First-principles data

Cd2Zn8S8TeSe (Pm) | PBEsol | ΔEf -0.68 eV per atom
rutile VO2 (P4_2/mnm, no. 136), (100) surface, 6.8 Å film | LDA | surface energy 1.09 J/m2
CuInO2 (copper indium oxide) (P3m1, no. 156), (11-20) surface, 6.9 Å film | PBE | surface energy 0.63 J/m2
Hf4Zr4C3N5 (P1, no. 1), neutral C vacancy defect (next to 3 Hf and 3 Zr), 32-atom cell | PBEsol | average outward breathing displacement of the defect's nearest neighbours 0.071 Å | largest displacement magnitude among host-lattice atoms 0.086 Å
alpha-LiFeO2-type LiInO2, substitutional Mn impurity at the Li site, 1 in 8 | mBJ (remark: doubtful: the moment doesn't fit the electron count, so bands are partly filled on this k-mesh) | total magnetic moment per cell 5.026 Bohr magnetons | highest spin moment of any atom 4.512 Bohr magnetons
GeSi2 (P-3m1, no. 164), (11-20) surface, 3.9 Å film, hydrogen-capped | HSE06@PBE | ionisation energy 5.44 eV
V-W compound V2W3 (C2/m, no. 12) | optB88-vdW (remark: doubtful: it includes the strain energy of another functional's geometry) | ΔEf -0.07 eV per atom
TiNb4AlC2 (titanium niobium aluminum carbide) (P-6m2, no. 187), (11-20) surface, 4.6 Å film | vdW-DF-cx | density of states within about 0.2 eV of the Fermi energy 0.845 states/eV per atom